A gain peak (mostly the free N-H stretch of weakly hydrogen-bonded NH2 bonded to Hf and Si) in the infrared difference spectrum (after less before, reacting groups only, field normal to the surface, 20 cm-1 line width) of the step N-H* + HfCl4 → N-HfCl3* + HCl on NH2-functionalized (101) face of α-cristobalite SiO2 (4.9 groups/nm²) (A_cell = 1.6 nm²) was studied in r2SCAN+rVV10 (remark: such values missed their lab check in r2SCAN+rVV10; one of several forms of this termination; the product may have lower forms), where its vibrational frequency in the harmonic approximation equals 3520 cm⁻¹.

gaseous Hf(NHMe)(OMe)3 (name: trimethoxo(methylamido)hafnium) was studied in binary-encounter-Bethe (BEB) theory on G0W0 levels//ωB97X-D3(BJ) (remark: not checked against measurements), where its total electron-impact ionization cross section at 70 eV equals 25.3 Å², its total electron-impact ionization cross section at 100 eV equals 25.0 Å², its total electron-impact ionization cross section at 200 eV equals 20.3 Å², its total electron-impact ionization cross section at 500 eV equals 12.1 Å² and its total electron-impact ionization cross section at 1000 eV equals 7.40 Å².

Within PBE0-D3(BJ)/SMD//B3LYP-D4, the aqueous oxidation of the Ge-Ge bond of GeH3-GeH3 (a cluster model of germanium) by peracetic acid with HF (3 extra explicit H2O, preassociated etchant at 1 mol/L, concerted oxidation) (remark: this method missed its lab check; the change with temperature is unreliable; B3LYP-D4 and ωB97M-V disagree, so the saddle may be misplaced; ωB97M-V's barriers for Ge and SiGe are far above those from measured etch rates) is found to have a log10 of the pseudo-first-order Eyring rate constant per bond in s⁻¹ at 80 °C and 1 mol/L preassociated etchant of -8.4.

a cluster of 4 Zn atoms on Ru(0001) precovered with 0.25 ML of O at hcp sites in a (2×2) pattern (most stable cluster geometry obtained, surface reaction not included) was studied in r2SCAN+rVV10 (remark: this method missed its lab check; a much lower form may have been missed; a larger cell may hold a lower, longer shape; rests on an intact structure that is metastable against reacting with the surface; the slab's magnetism may be an artefact), where its Eb/n relative to isolated adatoms (positive = attractive) equals 0.22 eV, its energy cost of splitting off one atom as an isolated adatom equals 0.41 eV, its formation energy per atom relative to the bulk metal equals -0.02 eV, its binding energy per atom relative to free atoms (positive = bound) equals 1.71 eV and its fragmentation energy into adsorbed clusters of 2 and 2 atoms equals 0.20 eV.

Within DD-r2SCAN, C on Ge's site next to P on Ge's site in diamond-cubic Ge (space group Fd-3m) (net spin 1 μB at charge 0 and 0 μB at charge -1) (remark: the pair isn't bound at some charges; such values missed their lab check) is found to have a relaxation energy in charge state 0, from the equilibrium geometry of charge state -1 of 0.13 eV, a HR factor, q = 0, starting at the q = -1 geometry of 5.6, an effective vibrational energy ħΩ of the charge 0 state along the 0/-1 configuration coordinate of 23 meV, a relaxation energy in charge state -1, from the equilibrium geometry of charge state 0 of 0.12 eV, a HR factor, q = -1, starting at the q = 0 geometry of 5.2 and an effective vibrational energy ħΩ of the charge -1 state along the 0/-1 configuration coordinate of 23 meV.

An O atom (bonded to 3 Al at 1.73 to 1.87 Å; 2.4 Å from the defect's centre; 2.0 Å into the amorphous Al2O3 from the interface) at an O vacancy (charge +2; 1.0 Å into the amorphous Al2O3 from the interface) in a stack of amorphous Al2O3 on β-Ga2O3(-201) was studied in PBEsol ΔSCF on HSE06 geometries (remark: atoms' shifts narrowly missed their lab check; one small model of the interface; the glass has partly ordered; includes this model's interface dipole), where its EB shift of O 1s referenced to the mean line in β-Ga2O3 without the defect equals 1.36 eV, its initial-state part of the O 1s shift (relative to the mean line inside the β-Ga2O3 without the defect) equals 0.37 eV and its final-state (screening) part of the O 1s shift (relative to the mean line inside the β-Ga2O3 without the defect) equals 0.99 eV.

Within r2SCAN ΔSCF on r2SCAN+rVV10 geometries, a surface Ni atom (bonded to 4 Si, and to 2 C of the adsorbate; 0.3 Å above the adsorbate-free surface's top heavy atom) beside intact adsorbed pyrrole on clean NiSi(010) (Pnma setting, b the shortest axis) (θ = 0.89 nm⁻²) (remark: its lab check passed, but had no case like this; the thin slab distorts; the surface is metastable, as it has a lower form) is found to have a Ni 2p3/2 CLS relative to the substrate component of -0.49 eV, an initial-state component of the Ni 2p3/2 binding energy shift with respect to the substrate line of -0.56 eV and a Ni 2p3/2 XPS shift due to final-state effects, measured from the substrate's own peak of 0.07 eV.

A Zn atom (bonded to 4 O; 3.79 Å from the defect) at an O vacancy (charge +2; the missing O was bonded to 4 Zn; nearest metals Zn at 2.2 Å, Zn at 2.5 Å, Zn at 2.6 Å, Ga at 3.3 Å and Ga at 3.6 Å) in amorphous oxide with a metal composition of In:Ga:Zn = 1:1:2 was studied in HSE06 on r2SCAN geometries (remark: such values missed their lab check; a learned potential made the glass), where its ⁶⁷Zn quadrupolar coupling constant C_Q equals 22.1 MHz.

Within r2SCAN+rVV10, the reaction O-H* + Ti(NMe2)4 → O-Ti(NMe2)3* + HNMe2 (first ligand exchange) on Si(100)-2×1 saturated with coadsorbed OH and H (one pair per dimer, all OH on one side of the row) (lateral cell size 1.18 nm²) is found to have a ΔZPE (adsorbed reactants → transition state) of -0.03 eV, a ZPE contribution to the barrier height measured from the separated reactants of -0.01 eV, a ΔZPE_ads (pre-reaction state) of 0.02 eV and a ΔE_ZPE of reaction, separated products minus separated reactants of 0.04 eV.

The band of the Hf-F stretch of F bonded to two Hf (mixed with the skeletal bend at Hf bonded to four F and three O; skeletal bend at Hf bonded to three F and four O; the lower in wavenumber of 2 such; 3 modes per cell) on fluorinated monoclinic HfO2(-111), with 18.3 F per nm² (A_cell = 1.3 nm²) was studied in DFT (PBEsol) (remark: not checked against measurements; less sure, as it couples to atoms that were held; rough, from few k-points), where its integrated IR absorption intensity per cell, summed over both in-plane polarisations equals 140 km/mol.

a Si dangling bond (backed by two Si and one Ge) with added F near the interface of nitrided SiO2 on Si0.75Ge0.25(110) strained to Si (1.0 Å into the Si0.75Ge0.25 from interface 2) was studied in HSE06 hybrid DFT (remark: one site in one model; shallow levels aren't counted; a lower structure may be missing), where its charge state stable throughout the band gap of Si0.75Ge0.25 equals 0.00 e.

Within harmonic transition-state theory on rev-vdW-DF2, the reaction Al(iPr-amd)(CH3)* → Al(CH3)* + iPr-amd* on Al/Cu-terminated η2-CuAl(001) (axes b < c < a) (iPr-amd: N,N'-diisopropylacetamidinate) (remark: this method missed its lab check on barriers; the barrier may be far too high, as the path may not begin at the reactant's lowest pose) is found to have a base-10 logarithm of the forward reaction rate constant in s⁻¹ at 200 °C of -0.4, a base-10 logarithm of the forward reaction rate constant in s⁻¹ at 300 °C of 2.2, a base-10 logarithm of the forward reaction rate constant in s⁻¹ at 400 °C of 4.1 and a log10 of the reverse rate constant in s⁻¹ at 300 °C, per site at unit coverages of 2.7.

Randomly placed interstitial C atoms in CoSi2 (space group Fm-3m) (2.9 per 100 lattice sites, begun near sites of Co, with those atoms pushed between the sites instead) was studied in LDA on PBEsol geometries, where its energy shift per interstitial if initialised instead on the learned-potential site equals 0.23 eV and its energy change per interstitial when started instead from the DFT-search site equals 0.14 eV.

Within optB88-vdW//rev-vdW-DF2, Ni(CH2CHCH2)2* → Ni(CH2CHCH2)(CH2CHCH)* + H* on the Ni-terminated δ-Ni2Si(100) surface (b < a < c setting) with 13.4 Si/nm² preadsorbed (lateral cell area: 1.05 nm²) (remark: the same calculation in rev-vdW-DF2 missed its lab check on clean surfaces' barriers; the surface itself rearranges; it binds differently on the clean surface) is found to have a transition-state energy relative to that on the clean surface, both referenced to the gas phase of 0.51 eV.

Within r2SCAN meta-GGA, an O atom (bonded to 3 Ga; 2.57 Å from the defect) at an O vacancy holding two H (charge 0; as two H on metals; the missing O was bonded to 3 Ga; nearest metals Ga at 1.8 Å, Ga at 1.9 Å, Ga at 2.0 Å, Ga at 2.8 Å and Ga at 3.2 Å) in Ga2O3 (amorphous) (remark: such values missed their lab check; a learned potential made the glass) is found to have an oxygen-17 quadrupolar coupling C_Q of 3.26 MHz and an EFG asymmetry parameter η of 0.29.

monoclinic (P21/c) Hf0.5Zr0.5O2 with Ba on 3.12% of the cation sites and compensating vacancies on 1.56% of the O sites (clamped to the polar phase's (111) plane at +1% biaxial strain, in its own lowest orientation, one quasi-random Zr16Hf15BaO63 cell) was studied in r2SCAN meta-GGA (remark: not checked against measurements), where its energy above the polar Pca2_1 film equals 24.0 meV per formula unit.